the reaction HCOOH* → CHOH* + O* on Ru(0001) precovered with 1.3 cod per nm², 1.59 nm² cell, cod: 1,5-cyclooctadiene / r2SCAN+rVV10//rev-vdW-DF2 (remark: not checked against measurements; an adsorbed state may be short-lived) / energy change of the surface reaction, each species adsorbed on its own -0.60 eV
CH3CH2I* → CH3CHI* + H* on acac-precovered Rh(111) (1.9 acac/nm²), 1.57 nm² cell, acac: acetylacetonate / optB88-vdW//rev-vdW-DF2 (remark: not checked against measurements) / energy change of the surface reaction, each species adsorbed on its own 0.13 eV
the reaction SiH2I2* → SiH2I* + I* on Si-terminated CoSi2(111) precovered with 0.7 iPr-dad per nm², 1.49 nm² cell, iPr-dad: 1,4-diisopropyl-1,4-diazabutadiene / RPBE//rev-vdW-DF2 (remark: not checked against measurements) / energy change of the surface reaction, each species adsorbed on its own -1.14 eV
Cl-covered Ge(001)-2×1, reaction SiH2(g) + Cl* → SiH2Cl* (insertion in a surface bond) at a surface Ge atom, 2.56 nm² supercell / HSE06-D3(BJ)//r2SCAN+rVV10 (remark: not checked against measurements; a structure isn't fully relaxed; other bonds change too) / reaction energy relative to the separated reactants -3.40 eV
dissociation of adsorbed IrO into adsorbed Ir and O on Ir(100) / optB88-vdW//rev-vdW-DF2 (remark: this method puts whole depositions too far uphill) / energy change of the surface reaction, each species adsorbed on its own 0.85 eV
the reaction ZrHCp2Cl* + H* → ZrCp2Cl* + H2* on Al-terminated D023-ZrAl3(110) / optB88-vdW//rev-vdW-DF2 (remark: this method puts whole depositions too far uphill) / energy change of the surface reaction, each species adsorbed on its own 0.70 eV